Computed values

Compound; Space group; Case; Functional; Remark; Result
monoclinic HfO₂; -; point defect Ir_Hf; r2SCAN; -; Bader charge of the Ir atom (defect charge -5) -0.28 e
ZnTe; -; point defect Ir_Zn; r²SCAN+rVV10; this charge state isn't settled; "Bader charge of the Ir atom (defect charge +1) -0.28 e; Bader charge of the Ir atom (defect charge 0) -0.19 e"
GaAl₇N₈; Cm, no. 8; point defect Ir_Al, ordered alloy, Wyckoff position 4b, coordinated by 4 N at an average distance of 1.89 Å; r2SCAN; this charge state isn't settled; Bader charge of the Ir atom (defect charge -2) -0.02 e